First-principles data

r2SCAN predicts that Sr2TmReO6 (Fm-3m) has a θ$_{CW}$ without 4f moments of 194 K.
r2SCAN gives Sr$_2$ErReO$_6$ (Fm$\bar{3}$m) a θ$_{CW}$ without 4f moments of 187 K.
r2SCAN predicts that HoCoGe (Pnma) has a θ$_{CW}$ without 4f moments of -172 K.